Calculated properties

transition-state theory on optB88-vdW//r2SCAN+rVV10 gives TiCl4 adsorbed on a full inhibitor layer of acetic acid (bound by AcOH + OH* → C2H3O2* + H2O; 3.4 per nm²) on amorphous SiO2 with 4.1×10¹⁴ OH/cm² (1.45 nm² cell) (remark: not checked against measurements; one patch of a glass that a learned potential made; the slab has a lower form; with estimated vibrations) an Arrhenius parameter E_a of molecular desorption at 250 °C of 0.87 eV, a common logarithm of k_des in s⁻¹ for the molecularly adsorbed species leaving intact at 150 °C of 7.3, a common logarithm of k_des in s⁻¹ for the molecularly adsorbed species leaving intact at 250 °C of 9.3 and a common logarithm of k_des in s⁻¹ for the molecularly adsorbed species leaving intact at 350 °C of 10.6.
LDA on r2SCAN geometries predicts that the extrinsic (extra-plane) stacking fault on (111) in indium(III) arsenide in F-43m, cubic (remark: not checked against measurements) has a planar fault energy of 34.3 mJ/m².
HSE06 on r2SCAN geometries gives an O atom (bonded to 1 Ga and 2 Zn at 1.79 to 1.94 Å) in amorphous 1:3:6 indium-gallium-zinc oxide (defect-free, quenched sample 1) (remark: such values missed their lab check; a learned potential made the glass) a ¹⁷O quadrupolar coupling constant C_Q of 4.96 MHz.
HSE06 on r2SCAN geometries predicts that an O atom (bonded to 3 In at 2.06 to 2.18 Å) in amorphous In-Ga-Zn oxide (In:Ga:Zn = 5:1:3) (defect-free, quenched sample 3) (remark: such values missed their lab check; a learned potential made the glass) has a ¹⁷O quadrupolar coupling constant C_Q of 5.17 MHz.
DFT (LDA) gives monoclinic ZrO2, space group P21/c, with Ce substituted on 12.5% of the cation sublattice (stress-free, one quasi-random Zr28Ce4O64 cell) (remark: not checked against measurements) an average ion-clamped dielectric constant ε_∞ of 5.56.
PBEsol on r2SCAN geometries predicts that tantalum on the silicon site (Ta_Si) in titanium disilicide in Fddd, orthorhombic (rich limits set by the pure elements or spontaneous vacancies, ignoring other compounds) (remark: not checked against measurements) has a solution energy of Ta under Ti-rich conditions, relative to bulk Ta of 0.77 eV and a solution energy of Ta under Si-rich conditions, relative to bulk Ta of 1.78 eV.
RPBE on r2SCAN geometries predicts that the recoil ejection of SiH from the surface of hydrogen-terminated silicon (110) surface with one H on each topmost atom (kick along the outward normal to the group SiH as a whole, which has 3 Si-Si bonds to the surface and whose Si lies 1.22 Å below the highest atom, 1.25 nm² cell at 0 K) (remark: the same calculation in r2SCAN missed its lab check on differences between elements' cohesive energies) has an unrelaxed binding energy of SiH (cost of removal as a neutral unit, all atoms fixed) of 6.56 eV.
HISS predicts that the beryllium–hydrogen complex (Be_Si–H_i) in 4H-silicon carbide (on the quasi-cubic site of Si, net spin 1 μB at charge 0 and 0 μB at charge -1, in a metastable form at charge -1) (remark: such values missed their lab check) has a ħω_eff, charge state q = 0, along the 0/-1 configuration coordinate of 52 meV, an energy released on relaxing charge state -1 from the equilibrium geometry of charge state 0 to its own of 0.76 eV, a mean number of phonons emitted (Huang–Rhys factor) on relaxing in charge state -1 from the charge 0 geometry of 9.4, a ħω_eff, charge state q = -1, along the 0/-1 configuration coordinate of 77 meV and a free-to-bound emission linewidth at 0 K (electron capture in charge state 0) of 0.56 eV.
DFT-r2SCAN gives N occupying the oxygen site in a-InGaZnO4 cooled from the melt at 270 K/ps (at an O site originally bonded to Zn at 1.89 Å, Zn at 1.95 Å, Zn at 2.10 Å, In at 2.17 Å) (remark: a learned potential made the glass; not checked against measurements, and a related check on crystals missed; one site in one model) a V_O filling energy per ½N2 (charge 0 vacant, -1 occupied, ε_F at the CBM, negative if energy is released) of 0.07 eV and a V_O filling energy per ½N2 (charge +2 vacant, -1 occupied, ε_F at the CBM, negative if energy is released) of -0.13 eV.
PBEsol ΔSCF on r2SCAN+rVV10 geometries gives an O atom (in C4H12HfO4; bonded to C and Hf; accepting an H bond from N) of reacted Hf(OMe)4 (turned into C4H12FHfO4 (with F from the slab, on Si)) on β-Si3N4(0001) with 6.0 F and 6.0 NH per nm² (coverage 0.67 per nm²) (remark: not checked against measurements; other products may be lower) an O 1s CLS vs. the central O of C–O–Hf in gaseous Hf(OMe)4 of -0.35 eV.
ωB97M-V//ωB97X-D3(BJ) predicts that the gas-phase dissociation GeMe3(OAc)⁻ (in loosely held pieces) → GeMe2(OAc)⁻ + CH3 (remark: not checked against measurements; the ion is at best metastable) has a dissociation energy (T = 0 K) of 0.80 eV.
optB88-vdW//rev-vdW-DF2 predicts that the bond scission of adsorbed CH3NH2 that gives CH3* and NH2* on the Si-terminated (10-12) surface of TaSi2 (remark: not checked against measurements) has a reaction energy for separately adsorbed reactants and products of -1.18 eV.